PBE+U gives Na2Mn5Si4O14 (P1) a total magnetic moment per atom of 0.2 μB per atom.
GGA-PBEsol gives cubic CrF6Rb2Tl (Fm-3m, no. 225) a largest single-site spin moment (m_max) of 2.704 μ_B.
r²SCAN predicts that orthorhombic IrMoO5 (Amm2, no. 38) ((001)-plane biaxial strain: -2.4%) has an a-axis length of 3.673 Å, a b lattice parameter of 3.827 Å, a cell parameter along the c axis of 12.52 Å, a calculated density of 6.947 g/cm³, a mean nearest-neighbor separation of 1.856 Å and a distance from iridium to the closest atom in its first coordination shell of 1.836 Å.
GGA-PBEsol predicts that hexagonal Ge3Ni6Si3Ti (P-6m2, no. 187) has a heat of formation of -0.5 eV/atom.
MACE-MPA-0 (machine-learned potential) predicts that Rb2SnCl6 (P4/mnc) has a heat of formation of -1.6 eV/atom. Measurements on Rb2SnCl6 (Fm-3m) find a formation enthalpy of -1529 kJ/mol (single crystal, 298 K).
PET-OMat-S (machine-learned potential) predicts that cubic Ni3Si (trinickel silicide) (Pm-3m, no. 221) ((111)-plane biaxial strain: +3.6%) has a cell volume per atom of 11 Å^3/atom.
GGA-PBE predicts that B2 CoAl (Pm-3m) has an a-axis length of 2.851 Å, a calculated density of 6.155 g/cm³, a mean nearest-neighbor separation of 2.469 Å, a distance from cobalt to the closest atom in its first coordination shell of 2.469 Å and a d_max from Co to its first coordination shell of 2.469 Å. In the lab, CoAl (Pm-3m) shows a = 2.86 Å (CsCl type) and a density of 6.07 g/cm³ (pycnometric).
rev-vdW-DF2 gives orthorhombic O6Pb2RuTa (Pmm2, no. 25) a total magnetic moment per atom of 0.1 μB per atom.
GGA-PBEsol predicts that CrMnCuGa (P4mm) (at 12 GPa) has a total magnetic moment per atom of 0.0 μB per atom.
GGA-PBEsol predicts that monoclinic Cd2SeTe (Cm, no. 8) ((001)-plane biaxial strain: -2%) has an a-axis length of 22.62 Å, a b lattice parameter of 4.363 Å, a cell parameter along the c axis of 7.393 Å, a calculated density of 5.891 g/cm³, a mean nearest-neighbor separation of 2.675 Å and a distance from tellurium to the closest atom in its first coordination shell of 2.755 Å.
rev-vdW-DF2 gives monoclinic Ga8S3Se3Te2 (Cm, no. 8) a cell volume per atom of 25 Å^3/atom.
LDA gives Mg4Bi2Se (P4/mmm) an electronic density of states near the Fermi level (within about 0.2 eV) of 0.373 states/eV per atom.
PET-OMat-S (machine-learned potential) gives monoclinic Cd3Mg2SeTe4 (Cm, no. 8) (-1.5% strain applied along the [010] axis) a cell volume per atom of 34 Å^3/atom.
rev-vdW-DF2 gives rhombohedral C5GeSi4 (R3m, no. 160) an a-axis length of 2.942 Å, a cell parameter along the c axis of 47.14 Å, a calculated density of 3.454 g/cm³ and a mean nearest-neighbor separation of 1.785 Å.
GGA-PBEsol gives orthorhombic O6Si2Zr (C222, no. 21) (3 GPa) an average electron effective mass of 0.59 mₑ.
GGA-PBEsol gives MgBi2TiO6 (R-3) (+1.5% biaxial strain in the (0001) plane) a strain energy E_s of 4.234 meV per atom and a mean in-plane normal stress in the tension-positive convention of 3.855 GPa.
GGA-PBE predicts that monoclinic InO7ScSi2 (C2, no. 5) ((010)-plane biaxial strain: -2%) has an average electron effective mass of 0.56 mₑ.
GGA-PBEsol gives layered hexagonal scandium nitride a calculated density of 3.709 g/cm³, a mean nearest-neighbor separation of 2.134 Å, an a-axis length of 3.697 Å, a cell parameter along the c axis of 4.460 Å and an average Sc-site bond length (4 nearest neighbors) of 2.158 Å. As measured, ScN (NaCl type, Fm-3m) has a density of 4.34 g/cm³ (298 K).
MACE-MPA-0+D3(BJ) (machine-learned potential) gives tetragonal HgLi2SiTe4 (I-42m, no. 121) a Hill-averaged shear modulus G_H of 9.38 GPa, a polycrystalline Young's modulus (Hill) of 25.49 GPa, a stiffness matrix element C11 of 38.82 GPa, a stiffness matrix element C12 of 26.69 GPa, a stiffness matrix element C13 of 25.62 GPa and a stiffness matrix element C33 of 36.92 GPa.
GGA-PBEsol gives a freestanding sheet of NbReS4 an ionisation energy of 5.8 eV.
PBE+D3(BJ) predicts that tetragonal Hg2P2Pb (P-4m2, no. 115) has an electronic density of states near the Fermi level (within about 0.2 eV) of 0.468 states/eV per atom.
GGA-PBE predicts that hexagonal potassium bismuthide (P63/mmc, no. 194) (cell parameters taken from K3Sb) has a mean nearest-neighbor separation of 3.561 Å and an average Bi-site bond length (11 nearest neighbors) of 3.781 Å.
GGA-PBEsol predicts that orthorhombic GaInSb2 (Pmmn, no. 59) (2 GPa) has an electronic density of states near the Fermi level (within about 0.2 eV) of 0.454 states/eV per atom.
PET-OMat-S (machine-learned potential) gives tetragonal MoSi8Ti2V (P4/mmm, no. 123) a Hill-averaged shear modulus G_H of 87.96 GPa, a polycrystalline Young's modulus (Hill) of 221.7 GPa, a stiffness matrix element C11 of 203.6 GPa, a stiffness matrix element C12 of 166.2 GPa, a stiffness matrix element C13 of 90.79 GPa and a stiffness matrix element C33 of 285.6 GPa.